Simulation summary

- V_O in amorphous In-Ga-Zn-O (In:Ga:Zn = 3:1:1 at. ratio), sample #1, 168 atoms: r²SCAN (remark: a learned potential made the glass; not checked against measurements) arithmetic mean of the locally relaxed energies at all O sites, relative to the lowest-energy form found, at charge +2 1.45 eV, σ$_E$ over all O sites (q = +2, each only locally relaxed) 0.76 eV
- interstitial hydrogen in amorphous indium tungsten oxide (In:W = 14:1), sample #1, 156 atoms: r²SCAN (remark: a learned potential made the glass; not checked against measurements) ⟨E⟩ over all O sites minus E of the most stable configuration found, charge state +1 0.96 eV, standard deviation of the energy over all O sites, charge +1 0.41 eV
- V_O in amorphous In-Ga-Zn-O (In:Ga:Zn = 3:1:2 at. ratio), sample #1, 168 atoms: r²SCAN (remark: a learned potential made the glass; not checked against measurements) arithmetic mean of the locally relaxed energies at all O sites, relative to the lowest-energy form found, at charge +2 1.92 eV, σ$_E$ over all O sites (q = +2, each only locally relaxed) 0.64 eV
- interstitial hydrogen in amorphous indium gallium zinc oxide (In:Ga:Zn = 2:2:1), sample #4, 168 atoms: r²SCAN (remark: a learned potential made the glass; not checked against measurements) ⟨E⟩ over all O sites minus E of the most stable configuration found, charge state +1 0.84 eV, standard deviation of the energy over all O sites, charge +1 0.36 eV
- hydrogen interstitial (H_i) in low-density amorphous InGaZnO$_4$, density 5.53 g/cc, sample #6, 168 atoms: r²SCAN (remark: a learned potential made the glass; not checked against measurements) ⟨E⟩ over all O sites minus E of the most stable configuration found, charge state +1 0.81 eV, standard deviation of the energy over all O sites, charge +1 0.34 eV
- interstitial hydrogen in amorphous indium gallium oxide (In:Ga = 3:1), sample #6, 180 atoms: r²SCAN (remark: a learned potential made the glass; not checked against measurements) ⟨E⟩ over all O sites minus E of the most stable configuration found, charge state +1 0.56 eV, standard deviation of the energy over all O sites, charge +1 0.36 eV
- interstitial hydrogen in amorphous indium gallium zinc oxide (In:Ga:Zn = 1:3:2), sample #5, 168 atoms: r²SCAN (remark: a learned potential made the glass; not checked against measurements) ⟨E⟩ over all O sites minus E of the most stable configuration found, charge state +1 1.04 eV, standard deviation of the energy over all O sites, charge +1 0.42 eV
- interstitial hydrogen in amorphous indium gallium oxide (In:Ga = 1:5), sample #1, 180 atoms: r²SCAN (remark: a learned potential made the glass; not checked against measurements) ⟨E⟩ over all O sites minus E of the most stable configuration found, charge state +1 0.87 eV, standard deviation of the energy over all O sites, charge +1 0.34 eV